Simulation summary

DD-RSH-CAM run on Al8SbAs7 (F-43m), F_Sb, chemically ordered alloy finished: shortest F–Al separation, defect charge +2 = 1.89 Å, F off-site displacement, q = +2 = 0.91 Å, shortest F–Al separation, defect charge 0 = 1.85 Å, F off-site displacement, q = 0 = 1.28 Å